First-principles data

When an H atom (neighbours Ga at 1.56 Å (which has 3 O); nearest O at 2.77 and 2.97 Å) at an O vacancy holding one H (charge 0; as H on metal; the missing O was bonded to 1 Ga and 2 Zn; nearest metals Ga at 1.7 Å, Zn at 2.8 Å, Zn at 2.8 Å, In at 3.0 Å and In at 3.6 Å) in amorphous InGaZnO4 with a low mass density of 4.75 g cm⁻³ is calculated with LAK on r2SCAN geometries (remark: a learned potential made the glass; this form is never the stable one in HSE06), the integrated s spin density within the atom's PAW sphere is 0.005 electrons.
When Ir on Ga's site in zinc-blende GaP in F-43m (in its lowest form at each charge) is calculated with r²SCAN (remark: the spin is unsure; not checked against measurements), the isotropic elastic dipole in charge state -1 with the Fermi level at the VBM (positive for lattice expansion) is -1.7 eV.
We ran HSE on a S-on-O substitution in ordered Hf0.5Zr0.5O2 in #7 (polar orthorhombic phase, Hf and Zr in alternate (001) planes, charge +3, spin 1/2, on the O site with 2 Hf and 1 Zr at a mean 2.11 Å, about C1 symmetry, nucleus: Hf with 6 O at 1.97 to 2.31 Å and 1 S at 2.51 Å, 2.51 Å from the atom with the most spin) (remark: this charge is never the stable one; the isotropic part lacks core polarization) and found that its ¹⁷⁷Hf isotropic hyperfine parameter a_iso is 90.4 MHz and its ¹⁷⁷Hf anisotropic hyperfine parameter b (A∥ = a + 2b) is 13.8 MHz.
We ran RPBE//rev-vdW-DF2 on the reaction Ir(MeCp)(cod)* → Ir(cyclo[C(CH2)CHCHCHCH])(cod)* + H* on Ir(211) precovered with 5.5 H per nm² (1.82 nm² cell, cod: 1,5-cyclooctadiene) (remark: an adsorbate's ring lies on the surface, and has nearly left its metal; the barrier may be far too high, as the path may not begin at the reactant's lowest pose; the reactant is unbound in this method, so this means little) and found that its reaction barrier measured from the adsorbed reactant is 1.15 eV.
We ran ωB97M-V/SMD//B3LYP-D4 with no outer waters on the aqueous conversion of [Ta(C5H9NO2)(OH)5] (octahedral, singlet, ligand bound by 1 carboxyl O, protonated at amine N) to [TaO(C5H9NO2)(OH)3(H2O)] (octahedral, singlet, ligand bound by 1 carboxyl O, protonated at amine N) (balanced by liquid water; ligand, in any protonation state: L-prolinate) (remark: not checked against measurements) and found that its standard Gibbs energy difference (products − reactants) at 25 °C is 0.6 kJ/mol.
When vacancy-mediated migration of In in cubic titanium(IV) carbide (TiC) in #225 (replacing carbon, with a carbon-site vacancy as its partner) is calculated with RPBE on r2SCAN geometries (remark: the same calculation in r2SCAN missed its lab check), the activation energy of diffusion at a fixed vacancy concentration is 2.73 eV.
When bixbyite-type Y2O3(111) with 1.5 HBr per nm² adsorbed on the clean surface (cell area 1.94 nm²) is calculated with r2SCAN+rVV10, the vacuum-level shift ΔE_vac from the unmodified surface, with the slab-interior potential as reference is 0.32 eV.
When Ir at an interstitial site in β-trisilicon tetranitride (charge -3, atom: Si with 4 N at 1.80 to 1.83 Å and 1 Ir at 2.33 Å, 2.3 Å from the defect) is calculated with PBEsol ΔSCF on r2SCAN geometries (remark: such values missed their lab check; the frozen core may make Si's shifts 10 to 20% too large), the ΔBE(Si 2p) vs. defect-free bulk is -2.43 eV.